First-principles data

We ran ωB97M-V/C-PCM//B3LYP-D4 on the aqueous cleavage of the Si-N bond of Si(OSiH3)2(NH2)-NHSiH3 (a cluster model of silicon oxynitride) by HF2⁻ with NH4⁺ (3 further explicit waters, etchant at 1 mol/L, its parts already together, associative path) (remark: this method missed its lab check; probably overstates the barrier, as another protonated group would leave first; ωB97M-V's Si-N barriers are far below those from measured etch rates) and found that its Gibbs free energy barrier at 25 °C (largest rise from the reactants or any preceding minimum) is 48.2 kJ/mol and its base-10 logarithm of the per-bond Eyring rate in s⁻¹ at 25 °C and a pre-associated etchant concentration of 1 mol L⁻¹ is 4.3.
We ran r2SCAN on Rh on Y's site in rhombohedral YOF (R-3m) and found that its shortest Rh–O bond length, q = +3 is 1.76 angstrom, its distance of the Rh atom from the lattice site, charge +3 is 0.27 angstrom, its shortest Rh–O bond length, q = +2 is 1.84 angstrom, its distance of the Rh atom from the lattice site, charge +2 is 0.28 angstrom, its shortest Rh–O bond length, q = +1 is 1.92 angstrom and its distance of the Rh atom from the lattice site, charge +1 is 0.26 angstrom.
When the fluorine-hafnium pair (F_{O}–Hf_{Al}) in sapphire (Al₂O₃) (charge +1, spin 1/2, about C1 symmetry, nucleus: Hf with 5 O at 1.99 to 2.12 Å and 1 F at 2.10 Å, part of the defect and with the most spin) is calculated with r²SCAN on HSE06 geometries, the net spin within the atom's Voronoi cell is 0.523 electrons.
We ran HSE06 on Co on Ge's site in diamond-cubic Ge (Fd-3m) (at the measured lattice, charge -1, spin 1, about C3v symmetry, nucleus: Ge with 4 Ge at 2.45 to 2.46 Å, 6.14 Å from the atom with the most spin, mean of 3 alike) (remark: sensitive to the k-mesh; the isotropic part lacks core polarization) and found that its ⁷³Ge A-tensor principal component with the smallest absolute value is -2.47 MHz, its ⁷³Ge hyperfine principal value A_2 (ordered by magnitude) is -2.97 MHz and its ⁷³Ge principal hyperfine coupling constant (largest in magnitude) is -3.16 MHz.
When an ordered monolayer of the phosphonic acid C11H25O4P (R-PO(OH)2 → RPO3H* + H*, R = 11-hydroxyundecyl, H* on a surface anion) on bare rutile SnO2(110) is calculated with rev-vdW-DF2 (remark: not checked against measurements; sensitive to the slab's thickness; a small difference, which magnifies errors; at one density or more, not every molecule is bonded to the surface; at one density or more, a proton has passed between the heads, so the equation gives their average form), the differential reaction energy per molecule from 3.11 to 4.66 molecules/nm² (negative = favorable) is -2.2 eV.
When the oxygen-silicon pair (O_{P}–Si_{In}) in ZB InP (energetically preferred configuration in each charge state) is calculated with DD-r²SCAN, the lowest eigenvalue of the elastic dipole tensor in charge state 0 (positive for lattice expansion) is -20.5 eV, the middle principal value of the elastic dipole tensor P_ij at q = 0 (positive = expands the crystal) is -18.2 eV and the highest principal component of the elastic dipole tensor, P_max (charge state 0, positive for expansion of the host) is -5.8 eV.
When the gas-phase protolysis Zr(OH)2Cl2 + H2O → Zr(OH)3Cl + HCl is calculated with CCSD(T)//ωB97X-D3(BJ) (remark: the same calculation in ωB97M-V missed its lab check on activation energies; the saddle lies below the separated products; its basis overbinds saddles with such heavy atoms, so the barrier is probably too low), the H(TS) − H(separated reactants) at 298 K on the singlet (S = 0) surface is 20.4 kJ/mol.
We ran r2SCAN on the sodium-hydrogen pair (Na_{Cu}–Hᵢ) in Cu₂O (Pn3̄m) (C1 geometry, q = +1) (remark: the structure may be metastable in r2SCAN) and found that its hydrogen–oxygen bond distance in the defect center is 0.983 angstrom and its total magnetic moment (spin contribution) is 0 Bohr magnetons.